Computed values

With r2SCAN+rVV10, we obtain for SrSb2SeF (space group P2_1/m) a formation energy of -1.7 eV/atom. Calculations on Li2YCu2Si2 (space group P6_3mc) with DFT-r2SCAN yield a formation energy of -0.5 eV/atom.